First-principles data

## TmHg3 [P63/mmc]
r2SCAN results
unscreened Drude plasma energy: 5.68 eV
lowest principal unscreened plasma frequency: 5.53 eV
lowest-energy plasmon: 9.36 eV
−ε′/ε″ (633 nm): 1.2
solar absorptance of an opaque sample: 26 %
light transmittance τv of a 10 nm layer: 30 %

## ordered Sn3AsTe1.5S0.5 [C2/m, no. 12]
r2SCAN+rVV10 results
real permittivity ε′ at 633 nm: -16
optical dielectric constant (imaginary part, 633 nm): 50